Computed values

r2SCAN run on Mg4AuIn (Pmmm) finished: interband imaginary permittivity ε″ at 0.5 eV = 59, interband imaginary permittivity ε″ at 0.75 eV = 31, interband imaginary permittivity ε″ at 1 eV = 23, interband imaginary permittivity ε″ at 1.25 eV = 16, interband imaginary permittivity ε″ at 1.5 eV = 17, interband imaginary permittivity ε″ at 2 eV = 26
r2SCAN run on YScOSe2 (P4/nmm) finished: mean atoms-in-molecules (AIM) basin volume for Y = 13.7 Å^3, mean atoms-in-molecules (AIM) basin volume for Sc = 11.1 Å^3, mean atoms-in-molecules (AIM) basin volume for O = 12.6 Å^3, mean atoms-in-molecules (AIM) basin volume for Se = 33.0 Å^3
r2SCAN run on Co2RhIr2 (Cmmm) finished: mean atoms-in-molecules (AIM) basin volume for Co = 9.7 Å^3, mean atoms-in-molecules (AIM) basin volume for Rh = 13.4 Å^3, mean atoms-in-molecules (AIM) basin volume for Ir = 15.9 Å^3
r2SCAN run on LaY3N4 (P2/c) finished: shortest Y–N distance = 2.42 Å, shortest La–N distance = 2.55 Å